First-principles data

* SrIF (strontium fluoroiodide) in Pnma: r²SCAN static dielectric constant κ 8
* LaHI2 in P63/mmc, temperature: 300, carriers: holes, doping: 19: strained cells' stresses (r2SCAN+D4) P-wave modulus M as provided to AMSET 37 GPa
* LiBiTi2O6 in R3: r²SCAN E_form -2.6 eV atom⁻¹
* BCLi2 in R3m: GGA-PBE E_form -0.3 eV atom⁻¹